{"compound": "O6OsRuSr", "space_group": "P312", "system": "(11-20)-oriented surface, 10.5 Å thick", "method": "mBEEF", "remark": "doubtful", "maximum local spin moment [Bohr magnetons]": 1.570}
{"compound": "In3La3Zn8", "space_group": "C2/m", "system": "neutral O in an interstitial position (O_i), 28-atom supercell, referenced to the pure elements", "method": "r²SCAN+D3(BJ)", "remark": "doubtful: it includes the strain energy of another functional's geometry", "formation energy E_f [eV]": -3.16}
{"compound": "AlCuGa4", "space_group": "I4/mcm", "system": "Sn-on-Al substitution (Sn_Al), on 1 of 4 sublattice sites", "method": "PBEsol", "energy of substitution [eV]": 0.62}
{"compound": "D019 Fe3Ga", "system": "(10-10)-oriented surface, 4.4 Å thick", "method": "MACE-MPA-0 (machine-learned potential)", "surface formation energy [J m⁻²]": 1.54}
{"compound": "Ga2Sn2Bi", "space_group": "P4/mbm", "system": "(100) surface, 4.3 Å film", "method": "r²SCAN+SOC", "average DOS within approximately ±0.2 eV of the Fermi level [states/eV per atom]": 0.494}
{"compound": "MgNbPt2", "space_group": "P4/mmm", "system": "(110)-oriented surface, 4.0 Å thick", "method": "PBEsol", "electron work function [eV]": 4.36}
{"compound": "O6Pd2Zr", "space_group": "P-31m", "method": "HSE06", "calculated energy band gap [eV]": 2.91}
{"compound": "ordered ZnSe0.75Te0.25", "space_group": "I-42m", "system": "neutral Zn antisite on the Te site (Zn_Te), 32-site supercell", "method": "LDA", "calculated ε(lowest unoccupied) − ε(highest occupied) [eV]": 0.000}
{"compound": "Sr6AsP2At3", "space_group": "C2/m", "method": "r²SCAN", "formation energy from the elements [eV atom⁻¹]": -1.69}
{"compound": "Fe4Pd2Pt3", "space_group": "C2/m", "method": "PBEsol", "remark": "without LO-TO splitting", "highest-frequency Γ mode without LO–TO splitting [1/cm]": 246}
{"compound": "Pd5Se2", "space_group": "C2/c", "method": "r²SCAN", "average DOS within approximately ±0.4 eV of the Fermi level [states/eV per atom]": 0.599}
{"compound": "Co5Ga3", "space_group": "Cmmm", "system": "Cd-on-Ga substitution (Cd_Ga) (8-fold site), on 1 of 12 sublattice sites", "method": "PBEsol", "energy of substitution [eV]": 1.83}